Simulation summary

Compound & Theory & Remark & Segregation energy from its most stable site in bulk Rh (negative if bound) [eV] \\
\hline
Be diffusion along the Σ11 (113)[1-10] symmetric tilt grain boundary in fcc Rh & RPBE & the same calculation in r2SCAN missed its lab check & -0.22 \\